Simulation summary

crystal; space group; case; method; remark; lowest zone-center optical phonon frequency (negative if imaginary) [1/cm]
KCdGeO₃F; P6̄m2, No. 187; -; SevenNet-0 (machine-learned potential); -; -275.2
Pd₃Se₄; Fd3̄m, No. 227; -; PET-OMat-S (machine-learned potential); -; 74.55
ZnCdNbN₃; Cm, No. 8; -; SevenNet-0+D3(BJ) (machine-learned potential); -; 49.97
ZrTaNi₂Ge₄; P4mm, No. 99; -; SevenNet-l3i5 (machine-learned potential); -; 93.92
beta-indium monoselenide; -; 2 GPa; HSE06+D3; -; 20.34
C22H14N2; P21/c; at 3 GPa; r2SCAN+D3(BJ); -; 54.62
C₆H₃Cl₂NO₂; P2₁/m, No. 11; -; PET-OMat-S+D3(BJ) (machine-learned potential); -; 27.64
SrH2F4; Fddd; -; PBEsol; doubtful: two programs disagree under PBEsol; 53.06
Ag₂SnSTe₂; P3m1, No. 156; -; HSE06; -; 16.75
Mg₂ScN; R3̄m, No. 166; -; PET-OMat-S (machine-learned potential); -; 72.72
LaAuAl; C2/m, No. 12; -; HSEsol; -; 50.11
Co₅AgCu; I4mm, No. 107; -; SevenNet-0 (machine-learned potential); -; 58.57
C₂₆H₈I₂F₁₄N₂O₄; P1̄, No. 2; -; rVV10; -; 29.22
ScRu2As2; I4/mmm; -; PET-MAD-S 1.6 (machine-learned potential); -; 118.7
Ba₂HfSTe₂Se; Immm, No. 71; -; PET-MAD-S 1.6 (machine-learned potential); -; 46.82
Co₂Pd₃Fe; Pmm2, No. 25; -; EAM (force field); -; 63.86
CaCoRuGe₂; I4̄m2, No. 119; -; MACE-MPA-0 (machine-learned potential); -; 116.8
La₅Ag₄Al; P4/mmm, No. 123; -; PET-OMAD-S (machine-learned potential); -; 29.26
AgSn4; Ccce; -; SevenNet-l3i5 (machine-learned potential); -; 10.59
FeMn₃Pd₃; Cm, No. 8; -; PET-OMat-S (machine-learned potential); not the ground state; 78.18
Rh₆PtCu; C2/m, No. 12; -; PBEsol; -; 128.0
MgCr3VTe8; R3m; -; PET-OMat-S (machine-learned potential); -; 54.37
BaLa2Pt; R-3m; -; HSE06; -; 16.58
Mo4Au; Fmmm; -; PET-OMat-S (machine-learned potential); -; -44.40